Task: estimate the r2SCAN+U+rVV10 result for Bi2Fe2O5 (#33).
Answer: ΔHf -1.3 eV atom⁻¹

Q: What does PBEsol+DMFT at 600 K give for Ca3LaZrNb3O12 (#7) (double counting: following, bands: pbesol, kelvin: 600)?
A: The magnetic-ion contribution to the states at the poorer edge of the DMFT gap (0 if there is no gap or a wide band sets it) is 0.00 %.

Q: What does r2SCAN meta-GGA give for In4Si (P21/m)?
A: The volume per atom is 26 A^3/atom.

Task: estimate the r2SCAN meta-GGA result for the (010) surface of Mn2RhPd2 (Cmmm).
Answer: electron work function 4.8 eV